Computed values

Cs4AuCl3 (space group Cmmm) / r²SCAN+rVV10 / electron effective mass m* 0.79 m₀
BaPt2Zn3 (space group P6/mmm) / r²SCAN / Zn quadrupolar coupling magnitude 28.7 MHz / maximum zinc nuclear quadrupole resonance (NQR) frequency 8.42 MHz
tetragonal NiPtZn$_2$ (space group I4/mmm) / r²SCAN / Zn quadrupolar coupling magnitude 6.35 MHz / maximum zinc nuclear quadrupole resonance (NQR) frequency 1.91 MHz
hexagonal HfTaB$_4$ (space group P6/mmm) / r²SCAN / mean net atomic charge of Hf from Bader analysis 1.66 e / mean net atomic charge of Ta from Bader analysis 1.54 e / mean net atomic charge of B from Bader analysis -0.80 e
triclinic SrCo$_3$As$_2$ (space group P-1) / r²SCAN / calculated band gap 0.00 eV
K3USn2S6 (space group C2/m) / r²SCAN+rVV10 / volume per atom 26.5 Å^3/atom
monoclinic Ag$_2$SbTeS$_4$ (space group C2/c) / HSE06 / calculated E$_g$ (with SOC) 0.00 eV
rhombohedral Mn$_{15}$SnO$_{24}$ (space group R-3) / r²SCAN+U / electronic density of states N(E$_F$) with SO coupling 0.10 per eV per atom
tetragonal Sr$_2$Ag$_3$AuGa$_4$ (space group P-4m2) / r²SCAN / mean net atomic charge of Sr from Bader analysis 1.42 e / mean net atomic charge of Ag from Bader analysis -0.64 e / mean net atomic charge of Au from Bader analysis -0.99 e / mean net atomic charge of Ga from Bader analysis 0.02 e
orthorhombic NaCuThSe$_3$ (space group Cmcm) / r²SCAN+rVV10 shifted to the HSE06 gap / static index of refraction (electronic only) 2.56 / high-frequency dielectric constant ε$_∞$ 6.55 / index of refraction at 589 nm 2.78 / Δn(λ → ∞) 0.178 / birefringence at 589 nm 0.223 / photon energy at which the direct absorption coefficient reaches 1 μm⁻¹ 2.71 eV
orthorhombic Co$_2$OF$_3$ (space group Cmcm) / r²SCAN+U / N$_v$ at 300 K 6.1e+20 cm^-3 / energy separation to the next valence band of the same spin 0.00 eV / energy separation between the spin-up and spin-down valence-band maxima 0.12 eV
rhombohedral Mg$_4$Rh$_2$CuAu (space group R-3m) / r²SCAN / Rh 4d electron count per atom (filled states) 9.0 / rhodium 4d band centre (filled states only, Fermi level at zero) -2.12 eV / Cu 3d electron count per atom (filled states) 9.8 / copper 3d band centre (filled states only, Fermi level at zero) -3.20 eV / Au 5d electron count per atom (filled states) 9.8 / gold 5d band centre (filled states only, Fermi level at zero) -5.45 eV
monoclinic TlBiBr$_4$ (space group C2/c) / r²SCAN+rVV10 / conduction-band effective mass along b 0.37 m₀ / conduction-band effective mass at 18° from the c axis 0.52 m₀ / effective mass of conduction electrons along a direction inclined 18° to the reciprocal lattice vector a* 2.0 m₀
orthorhombic Cs$_2$NiMoSe$_4$ (space group Fddd) / r²SCAN+rVV10 / magnetization M 0.00 Bohr magnetons per atom
hexagonal V$_2$RhC (space group P6$_3$/mmc) / r²SCAN / ε$_2$ at 3 eV excluding the intraband (Drude) term 16 / ε$_2$ at 5 eV excluding the intraband (Drude) term 11
triclinic Rb$_2$TaTe$_3$ (space group P-1) / r²SCAN+rVV10 / electron effective mass m* 2.60 m₀
monoclinic Ba$_2$PmMoO$_6$ (space group C2/m) / r²SCAN+U / electron effective mass m* 1.00 m₀
hexagonal TiRhAs (space group P-62m) / r²SCAN / DOS(E$_F$) 0.44 per eV per atom
Hf2Pd2Al (space group P4/mbm) / r²SCAN / CIE L* 79 / colour parameter a* 3 / b* coordinate in CIELAB colour space 1 / C* (CIELAB color) 3
hexagonal TaRuSi (space group P-62m) / r²SCAN / electronic density of states N(E$_F$) with SO coupling 0.70 per eV per atom / E$_{coh}$ (SOC) 6.77 eV/atom
tetragonal EuMnBi$_2$ (space group I4/mmm) / r²SCAN+rVV10 / ε$_2$ at 0.5 eV excluding the intraband (Drude) term 75 / ε$_2$ at 0.75 eV excluding the intraband (Drude) term 26 / ε$_2$ at 1 eV excluding the intraband (Drude) term 16 / ε$_2$ at 1.25 eV excluding the intraband (Drude) term 13 / ε$_2$ at 1.5 eV excluding the intraband (Drude) term 12 / ε$_2$ at 2 eV excluding the intraband (Drude) term 11
monoclinic Ni$_6$Ir$_2$Si (space group C2/m) / r²SCAN / zz component of the Si electric-field-gradient tensor in its principal axis system 3.42 ×10²¹ V/m² / EFG asymmetry parameter η at the Si site 0.08
orthorhombic Ca$_5$Ag (space group Pnma) / r²SCAN / DOS(E$_F$) 0.99 per eV per atom
MnGaAl2 (space group I4/mmm) / r²SCAN / magnetization M 0.00 Bohr magnetons per atom